Computed values

Cr₃MoTi₂ (R3̄m, rhombohedral) | PBEsol+DMFT | largest lasting moment of a d shell in the paramagnet 0.152 μB | largest instantaneous moment of a d shell 2.008 μB | mass enhancement of the quasiparticles 1.229
AlB₃N₄ (P4̄m2, tetragonal) | DFT-r2SCAN | volume 6.9 Å³ per atom